First-principles data

According to PBEsol, a single CuInP2S6-type layer of CuInP2Se6 (with +1% strain applied biaxially, initialized polar and then relaxed, upward dipole) (remark: not checked against measurements) has a lattice constant a of 6.430 Å, a separation of the two outermost atomic planes of 3.47 Å, a 2D sheet polarization normal to the plane (positive toward the top) of 2.79 pC/m, a V(top vacuum) − V(bottom vacuum) of 0.315 V and an average in-plane 2D stress (tensile positive) of 0.78 N/m.
According to HSE06, a Si dangling bond (backed by three O) with added H near the interface of SiO2 on Si(001) under 1.5% biaxial tension (3.6 Å from interface 2 on the amorphous SiO2 side) (remark: one site in one model) has a net spin magnetic moment in charge state 0 of 0.00 μB.
At the HSE06 ΔSCF on r2SCAN+rVV10 geometries level, a C atom (in C3H9O5Si; bonded to 3 H and O; one of 3 alike) of the adsorbed product of the step O-SiMe(OMe)2* + O3 → O-Si(OMe)2(OOOMe)* (earlier: SiMe(OMe)3 binds at O-H and loses OMe as MeOH) on α-cristobalite SiO2(101) with 4.9 single silanols per nm² (coverage 0.61 per nm²) (remark: not checked against measurements; the product may have lower forms) shows a core-level C 1s binding-energy shift (relative to C bonded to 3 H and O in gaseous SiMe(OMe)3) of 0.26 eV.
At the RPBE//rev-vdW-DF2 level, Ni(acac)2 adsorbed on Al-terminated NiAl(100) (acac: acetylacetonate) (remark: the same calculation in rev-vdW-DF2 missed its lab check) shows an adsorption energy (negative values indicate binding) of -3.77 eV and a formation energy referenced to solid Ni and gas-phase CH4, H2O and H2 of 9.09 eV.
At the rev-vdW-DF2 level, an atomic H adsorbate on the Si termination of TaSi2(10-12) after preadsorption of N(CH3)2 to a surface density of 3.9 per nm² (slab cell with a surface area of 1.53 nm²) (remark: this method missed its lab check on clean surfaces; the surface itself rearranges) shows a formation energy with H2(g) as the reference state of -0.40 eV and a change in adsorption energy relative to the clean surface (positive = weaker binding) of -0.04 eV.
At the PBEsol level, nitrogen-doped polar orthorhombic Hf0.5Zr0.5O2 (space group Pca2_1), N on 3.12% of anion sites, compensating V_O on 1.56% of O sites ((001) growth plane, -2% biaxial strain, disorder represented by a single quasi-random Hf16Zr16O61N2 supercell) (remark: not checked against measurements) shows a cell length a of 5.134 Å, a unit-cell dimension along the b axis of 4.935 Å and a c-axis lattice parameter of 5.144 Å.
At the r²SCAN level, (111) cleavage through a layer of substitutional Ir on Co sites in CoSi2 in Fm-3m, #225 (C1 fluorite type, Ir density 2.05 nm⁻² (1/4 planar primitive cells), cell kept neutral, split between atomic planes 1.53 Å apart, Si as the outermost layer on each side) shows an unrelaxed E_sep (opening δ = 2.2 Å) of 3.155 J m-2 and an unrelaxed W_sep at large separation of 3.326 J m-2.
According to r2SCAN+rVV10//rev-vdW-DF2, the reaction SiH3N(CH3)2* → N(CH3)2* + SiH3* on Si-terminated IrSi(011) (axes b < a < c) precovered with 7.6 Cl per nm² (1.57 nm² cell) (remark: the same calculation in rev-vdW-DF2 missed its lab check on clean surfaces' barriers; the layer rearranges into a higher form than its reference, and a lower one may exist) has an E_TS relative to the gas-phase reactant of 1.55 eV.
According to r2SCAN+rVV10, one H2 molecule in non-crystalline Zr2Al2O7 (most favorable site in one cell, center to nearest glass atom 2.57 Å before insertion, shortest contact after insertion 2.24 Å for H–O, no thermal motion) (remark: a learned potential made the glass; for the intact gas, which may also react with the glass) has a net AIM charge on the molecule of -0.01 e, a molecular bond length of 0.751 Å, a maximum atomic displacement of the glass of 0.06 Å and a glass strain energy of 0.02 eV.
At the DLPNO-CCSD(T)/CBS//B3LYP-D4 plus ωB97M-V/SMD solvation with no outer waters and a literature proton hydration energy level, the aqueous equilibrium [Pt(CH3N5)(OH)(H2O)2]⁺ ⇌ [Pt(CH2N5)(OH)(H2O)2] + H⁺ (ligand, in any protonation state: 5-aminotetrazolate) (remark: the same calculation in ωB97M-V/SMD missed its lab check; the method's mean absolute error on like measurements is 4.4 log units) shows a dissociation constant (pKa, 25 °C) of 2.6.
At the all-electron r2SCAN ΔSCF on r2SCAN+rVV10 geometries level, an S atom (bonded to C and S; one of 2 alike) of gaseous dimethyl disulfide (Me2S2) (isolated, in vacuum) shows a S 2p3/2 BE shift from S with 2 bonded H neighbors in H2S vapor of -0.97 eV.
At the r2SCAN+rVV10 level, an isolated slab with 6 metal-atom layers built from bulk P42/nmc ZrO2 in the (101) orientation (hkl for a 3.6 × 3.6 × 5.2 Å cell, adsorbate-free, 2 Zr → La substitution + 1 O vacancy per 45 Å² cell, La in cation layer 2 (surface = 1)) (remark: not checked against measurements; the doped film is only metastable) shows a mean change on doping in the bond vectors of cation layer 1, counted from the face near the dopants of 0.54 Å, a mean change on doping in the bond vectors of cation layer 2, counted from the face near the dopants of 0.41 Å, a mean change on doping in the bond vectors of cation layer 3, counted from the face near the dopants of 0.16 Å, a mean change on doping in the bond vectors of cation layer 4, counted from the face near the dopants of 0.06 Å, a mean change on doping in the bond vectors of cation layer 5, counted from the face near the dopants of 0.03 Å and a mean change on doping in the bond vectors of cation layer 6, counted from the face near the dopants of 0.03 Å.
At the ωB97M-V//r2SCAN+rVV10 level, the reaction AlCl3(g) + H* → AlCl2* + HCl(g) (exchange with a surface group; the molecule's Cl atom bonds to the surface group's H atom, and the rest of the molecule stays on the surface) at a surface N adatom on H-covered GaN(0001) surface with (2×2) periodicity and N adatoms (in-plane supercell area 1.05 nm²) (remark: not checked against measurements) shows an adsorption energy before reaction (negative if bound) of -3.68 eV and an energy of the separated products relative to the separated reactants of 0.28 eV.
At the LAK on r2SCAN geometries level, P6_3mc InN with a substitutional Ge_In concentration of 8.9×10²⁰ cm⁻³ (2.78% of In sites) (periodic dopants in charge state q = 0, undoped lattice parameters from r2SCAN, w/o SOC) (remark: not checked against measurements) shows an E_F − E_C (undoped host with the same number of electrons in jellium) of 1.523 eV.
At the r2SCAN+rVV10 level, the etch step *Al + *OH + HCl(g) → *Al-Cl + H2O(g) (HCl turning OH into H2O; once the site has reacted with 1 HCl) on pristine amorphous Al2O3 (at a site with one Al that starts bonded to O at 1.78, O at 1.79, O at 1.86, O at 1.89 and O at 1.90 Å, 1.11 nm² cell) (remark: one patch of a glass that a learned potential made) shows a newly formed Al–Cl bond distance in the product state of 2.38 Å.
According to PBEsol on r2SCAN geometries, osmium diffusing by the vacancy mechanism in PtAl2 in Fm-3m, #225 (substituting for Al, as a complex with a vacant Al site) (remark: the same calculation in r2SCAN missed its lab check) has an activation energy for diffusion with a frozen-in vacancy concentration of 1.46 eV.
At the ωB97M-V/SMD//B3LYP-D4 with 12 explicit outer waters level, aqueous [VO(HPO4)(H2O)4] (octahedral, doublet, ligand bound by 1 phosphoryl O, protonated at phosphoryl O; ligand, in any protonation state: phosphate) shows a total IAO charge of the explicit outer hydration shell of 0.20 e.
According to PBEsol, Ta diffusing along the Σ11 (113)[1-10] STGB of fcc Ir (remark: the same calculation in r2SCAN missed its lab check) has a migration energy of the Ta–vacancy pair on Ir sites along [1-10] of 1.50 eV and a migration energy of the Ta–vacancy pair on Ir sites along [33-2] of 2.72 eV.
According to rev-vdW-DF2, the reaction Mo(N(CH3)2)4* → Mo(CH3NCH2)(N(CH3)2)3* + H* on Mo(110) precovered with 9.1 CO per nm² (1.75 nm² cell) (remark: this method missed its lab check on clean surfaces' barriers) has a barrier height from the adsorbed reactant to the transition state of 0.34 eV.
According to r²SCAN, a free-standing 1.14 nm thick (110) film of Cu in Fm-3m (9 atomic layers, with 5.5 N atoms/nm² adsorbed in an ordered layer on the top face) (remark: not checked against measurements; the adsorbed layer is unstable against desorbing as molecules) has an E_ads per N atom (vs. ½ N2, negative = exothermic, ZPE excluded) of 1.05 eV.
According to LDA, tetragonal (P42/nmc) Hf0.5Zr0.5O2 with Mg on 6.25% of the cation sites and W on 6.25% of the cation sites (stress-free, one quasi-random Hf14Zr14Mg2W2O64 cell) (remark: not checked against measurements; the tetragonal cell is distorted, and is tetragonal only on average) has an orientationally averaged ε_∞ of 5.37.
According to DD-r2SCAN, Nb on Hf's site next to a vacancy of O in monoclinic HfO2 in P21/c (in its lowest form at each charge) (remark: not checked against measurements) has a trap level E_t − E_v (+/0) of 4.28 eV, a pressure coefficient of the (+1/0) charge transition level with respect to the valence band edge of 12 meV/GPa and a pressure coefficient of E_C − ε(+1/0) of -4 meV/GPa.
According to HSE06, interstitial O near the interface of amorphous HfO2 on amorphous InGa3Zn2O8 (0.4 Å into the amorphous InGa3Zn2O8 from interface 2, bonded to 1 Ga + 1 Hf + 1 O at charge 0, bonded to 1 Ga + 2 Hf + 1 Zn at charge -2, Fermi level at the VBM of amorphous InGa3Zn2O8, against O2 molecules) (remark: one site in one model; not checked against measurements) has an E_form(q = 0) of 0.62 eV, an E_form(q = -1) of 2.89 eV and an E_form(q = -2) of 4.49 eV.
At the RPBE on r2SCAN+rVV10 geometries level, one rhenium atom on an unsupported 1T-phase HfS2 monolayer with one sulfur vacancy on the upper side (remark: the same calculation in r2SCAN+rVV10 missed its lab check) shows an E_b at the lowest-energy site, relative to the free atom (positive = bound) of 4.05 eV, a penetration transition-state energy vs. free atom of -2.13 eV, an energy at the most stable site relative to an adatom on the pristine sheet of -0.75 eV and an energy at the through-sheet saddle point with respect to an adatom on the defect-free sheet of 1.17 eV.